DFT results

r2SCAN on HSE06 geometries run on wurtzite GaN (P63mc), Zn on Ga's site next to Zn on Ga's site, charge 0, spin 1, about Cs symmetry, nucleus: Ga with 4 N at 1.92 to 1.96 Å, 3.83 Å from the atom with the most spin (remark: probably depends on the cell's size; the isotropic part lacks core polarization; in a test radical the isotropic part was over 25% off the all-electron value) finished: Fermi contact term for ⁶⁹Ga = -32.7 MHz, dipolar hyperfine coupling T(⁶⁹Ga) (A∥ = A_iso + 2T) = 0.55 MHz
HSE06 run on GaAs, gallium-on-arsenic antisite paired with silicon incorporated on the arsenic sublattice (Ga_As–Si_As), charge +1, spin 1, about Cs symmetry, nucleus: Ga with 3 As at 2.42 to 2.45 Å and 1 Ga at 2.55 Å, 2.55 Å from the atom with the most spin, mean of 2 alike (remark: the ground state is unsure; the isotropic part lacks core polarization) finished: Fermi contact term for ⁶⁹Ga = 41.1 MHz, dipolar hyperfine coupling T(⁶⁹Ga) (A∥ = A_iso + 2T) = 29.2 MHz
PBEsol on HSE06 geometries run on β-Ga2O3 (C2/m), technetium at the gallium position, charge +3, spin 1/2, on the Ga site with 4 O at a mean 1.84 Å, about Cs symmetry, nucleus: Ga with 6 O at 1.91 to 2.20 Å, 3.49 Å from the atom with the most spin, mean of 2 alike (remark: the isotropic part lacks core polarization) finished: Fermi contact term for ⁶⁹Ga = 3.19 MHz, dipolar hyperfine coupling T(⁶⁹Ga) (A∥ = A_iso + 2T) = 0.47 MHz